Calculated properties

compound  space group  system  lab value  theory  remark  result
tetragonal CaCuO2  P4/mmm, tetragonal  rhodium-for-copper substitution, 1/8 substitution  -  hybrid DFT (HSE06)  -  electronic density of states near the Fermi level (within about 0.4 eV) 0.000 states/eV per atom; M_tot per cell 2 μ_B; highest spin moment of any atom 0.738 μ_B
NbCoAl  I4mm  V substituting for Nb, 1 in 9  -  PBEsol+DMFT  -  maximum dynamically screened moment of a d shell in the paramagnetic state 0.807 μ_B; largest instantaneous d-shell magnetic moment 2.044 μ_B
AgCu2  P3112  -  -  r²SCAN+SOC  -  electronic density of states near the Fermi level (within about 0.2 eV) 0.238 states/eV per atom
ZrTiAs2  P-3m1  (11-20) surface, 9.2 Å film  -  DFT (PBEsol)  -  ⟨dNN⟩ 2.527 angstrom; geometric slab thickness excluding atomic radii 8.019 angstrom; shortest interatomic contact 2.412 angstrom
Ni  -  (001) surface, 12.1 Å thick  Ni (Fm-3m): mean surface energy = 1.94 J/m² (at melting point, in vacuum, zero creep)  DFT (r2SCAN)  doubtful: it includes the strain energy of another functional's geometry  surface energy per unit area 2.5 J/m2
monoclinic MgCdZn2Te4  Pm, monoclinic  neutral zinc antisite on the cadmium site, supercell size: 32 atoms  -  DFT (r2SCAN)  -  mean radial shift ⟨Δr⟩ of the defect's first neighbours (negative if inward) -0.147 angstrom; maximum host-atom displacement 0.158 angstrom
monoclinic ZrSnPtS6  Cm, monoclinic  2D sheet, 1 monolayer  -  r²SCAN+rVV10  -  electron band mass 0.88 m0
Bi4Se7S  Cm  -  -  HSE06+D3  -  mixing energy relative to BiSe2 and BiS2 in the C2/m structure 2.484 meV per atom
monoclinic MgSb2F8  C2/m, monoclinic  -  -  r²SCAN+D3(BJ)  doubtful  electron band mass 1.33 m0
trigonal SrBeSbH  P3m1, trigonal  (11-20) surface, 8.4 Å thick  -  DFT-LDA  doubtful: it includes the strain energy of another functional's geometry  surface energy per unit area 0.9 J/m2
tetragonal CoNi4  I4/m, tetragonal  (110) surface, 11.6 Å thick  -  DFT (r2SCAN)  -  surface energy per unit area 2.7 J/m2
tetragonal MgWRh2  P4/mmm, tetragonal  -  -  DFT (r2SCAN)  -  electronic density of states near the Fermi level (within about 0.2 eV) 0.570 states/eV per atom; mean Fermi speed 5.883 10⁵ m/s
triclinic Sn2Si5C6Ge  P1, triclinic  neutral interstitial germanium, supercell size: 28 atoms  -  N12  -  electronic density of states near the Fermi level (within about 0.4 eV) 0.134 states/eV per atom
tetragonal Hf3Pd5  P4/mmm, tetragonal  (110) surface, 7.2 Å thick  -  hybrid DFT (HSE06)  doubtful  electronic density of states near the Fermi level (within about 0.2 eV) 0.391 states/eV per atom
NiCuC4N4  -  neutral C-on-N antisite in a sheet, 20-atom cell  -  hybrid DFT (HSE06)  -  ionisation energy 6.8 eV
HfZr3N4  P-6m2  neutral Zr vacancy (site 1 of 2), 32-atom cell  -  DFT (r2SCAN)  -  electronic density of states near the Fermi level (within about 0.4 eV) 0.257 states/eV per atom
tetragonal W4Mo5  I4/mmm, tetragonal  vanadium-for-tungsten substitution, 25% V doping  -  r²SCAN-L  -  electronic density of states near the Fermi level (within about 0.4 eV) 0.526 states/eV per atom
Fe2Co2Ge  -  film with its surfaces parallel to the (0001) planes, ≈12-Å-thick layer with the outermost Fe substituted by Mn, indices in the ordered crystal's lattice basis  -  DFT (r2SCAN)  -  work function φ 3.9 eV
triclinic Al2Te2ClI  P1, triclinic  -  -  GW (G0W0 from r²SCAN)  -  calculated VBM–CBM gap 3.7 eV
Ca2MgPt2  -  film with its surfaces parallel to the (100) planes, ≈9 Å thick, Ca → Ba substitution at the outermost Ca sites  -  optB88-vdW  -  work function φ 1.3 eV
Zr4Cu4AlGa3  P-43m  -  -  rMS-RPBEl  -  electronic density of states near the Fermi level (within about 0.4 eV) 0.229 states/eV per atom
In4NP3  P3m1  (11-20) surface, 4.0 Å film  -  BEEF-vdW  doubtful: it includes the strain energy of another functional's geometry  surface energy per unit area 0.4 J/m2
tetragonal Hf2Co6B  P4/mmm, tetragonal  zirconium-for-hafnium substitution, 1/8 substitution  -  HISS  doubtful: it relaxed to a cell whose proportions differ from the given one's by over 8%  electronic density of states near the Fermi level (within about 0.4 eV) 0.262 states/eV per atom; electron spin polarization in an energy window around EF 22.30 %; M_tot per cell 34.24 μ_B; highest spin moment of any atom 1.901 μ_B
rhombohedral InBi2Te4  R-3m, rhombohedral  2D sheet, 2L  -  HISS  -  electronic density of states near the Fermi level (within about 0.2 eV) 0.393 states/eV per atom
HfZrTaS6  -  2D sheet  -  DFT-LDA  -  work function φ 5.5 eV
orthorhombic Hf3NbCN2  Imm2, orthorhombic  -  -  hybrid DFT (HSE06)  -  electronic density of states near the Fermi level (within about 0.2 eV) 0.304 states/eV per atom
rhombohedral PbSnSe2  R-3m, rhombohedral  (11-20) surface, 4.3 Å thick  -  HISS  -  ionisation energy 5.2 eV
cubic RhGaSb  F-43m, cubic  neutral rhodium antisite on the antimony site, supercell size: 24 atoms, reference: pure elements  -  revTPSS  doubtful: it includes the strain energy of another functional's geometry  E_f 1.4 eV
trigonal Na2Ta2SeS3  P3m1, trigonal  -  -  DFT (PBEsol)  -  elastic stiffness coefficient c13 39.99 GPa; elastic stiffness coefficient c33 136.4 GPa; elastic stiffness coefficient c44 41.82 GPa; VRH Poisson's ratio 0.236; isotropic aggregate VP 4.739 km/s; aggregate shear-wave velocity VS 2.784 km/s
hexagonal Y3NiIn5  P-62m, hexagonal  (10-10) surface, 19.1 Å thick  -  DFT (PBEsol)  -  work function φ 3.7 eV
orthorhombic Ca2GeO4  Fddd, orthorhombic  -  -  hybrid DFT (HSE06)  -  hole effective mass (harmonic mean over directions) 1.557 m0; GH 45.94 GPa; Young's modulus (Voigt–Reuss–Hill average) 119.2 GPa; VRH Poisson's ratio 0.297; isotropic aggregate VP 6.588 km/s; aggregate shear-wave velocity VS 3.538 km/s
tetragonal La2PtN2  I4/mmm, tetragonal  -  -  DFT (PBEsol)  -  bulk elastic modulus 130 GPa